Computed values

Task: estimate the PBEsol+DMFT result for ZrTiMn2Cu8Ga4 (#139).
Answer: long-time d-shell moment in the paramagnet (maximum over sites) 3.579 μB and highest instantaneous on-site magnetic moment of the d electrons 3.709 μB

Task: estimate the PBEsol+DMFT result for PdS2 (#58).
Answer: long-time d-shell moment in the paramagnet (maximum over sites) 0.110 μB, highest instantaneous on-site magnetic moment of the d electrons 0.908 μB and quasiparticle mass enhancement 1.144

Q: What does PBEsol+DMFT give for CaYFe2O5 (#123) (with the lattice vectors of BaYFe2O5)?
A: The long-time d-shell moment in the paramagnet (maximum over sites) is 4.148 μB and the highest instantaneous on-site magnetic moment of the d electrons is 4.206 μB.

Task: estimate the PBEsol+DMFT result for MnAg3Zn4 (P4/mmm).
Answer: long-time d-shell moment in the paramagnet (maximum over sites) 2.813 μB and highest instantaneous on-site magnetic moment of the d electrons 3.104 μB

Task: estimate the PBEsol+DMFT result for FeNi2S4 (#12).
Answer: long-time d-shell moment in the paramagnet (maximum over sites) 0.394 μB, highest instantaneous on-site magnetic moment of the d electrons 1.666 μB and quasiparticle mass enhancement 1.397

Q: What does PBEsol+DMFT give for RuNi3 (#221) (with the lattice vectors of RuPd3)?
A: The long-time d-shell moment in the paramagnet (maximum over sites) is 1.028 μB, the highest instantaneous on-site magnetic moment of the d electrons is 1.812 μB and the quasiparticle mass enhancement is 2.409.

Task: estimate the PBEsol+DMFT result for Mo2V2FeCoGa2 (#115).
Answer: long-time d-shell moment in the paramagnet (maximum over sites) 1.088 μB, highest instantaneous on-site magnetic moment of the d electrons 2.081 μB and quasiparticle mass enhancement 1.786

Q: What does PBEsol+DMFT give for fcc Ni?
A: The long-time d-shell moment in the paramagnet (maximum over sites) is 0.314 μB, the highest instantaneous on-site magnetic moment of the d electrons is 1.039 μB and the quasiparticle mass enhancement is 2.230.

Q: What does PBEsol+DMFT give for Sc3RhGaAl2SnGe (#46)?
A: The long-time d-shell moment in the paramagnet (maximum over sites) is 0.034 μB, the highest instantaneous on-site magnetic moment of the d electrons is 1.155 μB and the quasiparticle mass enhancement is 1.009.

Task: estimate the PBEsol+DMFT result for Ba2ReNiO6 (Fm-3m).
Answer: long-time d-shell moment in the paramagnet (maximum over sites) 1.883 μB and highest instantaneous on-site magnetic moment of the d electrons 1.925 μB

Task: estimate the PBEsol+DMFT result for Ta7Mo (#123) (-1% equibiaxial strain in (001)).
Answer: long-time d-shell moment in the paramagnet (maximum over sites) 0.115 μB, highest instantaneous on-site magnetic moment of the d electrons 1.739 μB and quasiparticle mass enhancement 1.012

Q: What does PBEsol+DMFT give for MnPdSeS3 (Cm) (+1.6% uniaxial strain along [010])?
A: The long-time d-shell moment in the paramagnet (maximum over sites) is 3.228 μB and the highest instantaneous on-site magnetic moment of the d electrons is 3.461 μB.

Task: estimate the PBEsol+DMFT result for TiWMn (#107) (-1% equibiaxial strain in (110)).
Answer: long-time d-shell moment in the paramagnet (maximum over sites) 0.011 μB, highest instantaneous on-site magnetic moment of the d electrons 1.844 μB and quasiparticle mass enhancement 1.155

Task: estimate the PBEsol+DMFT result for HfTa2VC3 (R3m).
Answer: long-time d-shell moment in the paramagnet (maximum over sites) 0.266 μB, highest instantaneous on-site magnetic moment of the d electrons 1.794 μB and quasiparticle mass enhancement 1.103

Q: What does PBEsol+DMFT give for Co3Ni2Cu2 (#160)?
A: The long-time d-shell moment in the paramagnet (maximum over sites) is 0.987 μB, the highest instantaneous on-site magnetic moment of the d electrons is 1.654 μB and the quasiparticle mass enhancement is 2.339.

Q: What does PBEsol+DMFT give for VReFe4 (#216) (+2% (001) biaxial strain, out-of-plane dimension fixed)?
A: The long-time d-shell moment in the paramagnet (maximum over sites) is 0.740 μB, the highest instantaneous on-site magnetic moment of the d electrons is 1.935 μB and the quasiparticle mass enhancement is 1.853.

Q: What does PBEsol+DMFT give for Zr3Ti3Sn2Ge (P-62m)?
A: The long-time d-shell moment in the paramagnet (maximum over sites) is 0.148 μB, the highest instantaneous on-site magnetic moment of the d electrons is 1.649 μB and the quasiparticle mass enhancement is 1.140.

Task: estimate the PBEsol+DMFT result for ZrNi7 (#187) (with the lattice vectors of TaNi7).
Answer: long-time d-shell moment in the paramagnet (maximum over sites) 0.252 μB, highest instantaneous on-site magnetic moment of the d electrons 1.046 μB and quasiparticle mass enhancement 1.754

Q: What does PBEsol+DMFT give for MnCo3 (P63/mmc) (on the lattice of WCo3)?
A: The long-time d-shell moment in the paramagnet (maximum over sites) is 2.429 μB and the highest instantaneous on-site magnetic moment of the d electrons is 3.016 μB.

Q: What does PBEsol+DMFT give for YMn2Co2 (I4/mmm) (-1% biaxial strain in the (110) plane)?
A: The long-time d-shell moment in the paramagnet (maximum over sites) is 3.196 μB and the highest instantaneous on-site magnetic moment of the d electrons is 3.443 μB.

Task: estimate the PBEsol+DMFT result for MnCo2Si (#225) (with the lattice vectors of MnRh2Si).
Answer: long-time d-shell moment in the paramagnet (maximum over sites) 3.662 μB and highest instantaneous on-site magnetic moment of the d electrons 3.798 μB

Q: What does PBEsol+DMFT give for HfAuMn (#107) (remark: not the ground state)?
A: The long-time d-shell moment in the paramagnet (maximum over sites) is 2.974 μB and the highest instantaneous on-site magnetic moment of the d electrons is 3.260 μB.

Q: What does PBEsol+DMFT give for TaCoGe (#216)?
A: The long-time d-shell moment in the paramagnet (maximum over sites) is 0.000 μB and the highest instantaneous on-site magnetic moment of the d electrons is 1.373 μB.

Task: estimate the PBEsol+DMFT result for RhGa2O6 (#58).
Answer: long-time d-shell moment in the paramagnet (maximum over sites) 0.581 μB, highest instantaneous on-site magnetic moment of the d electrons 1.596 μB and quasiparticle mass enhancement 1.369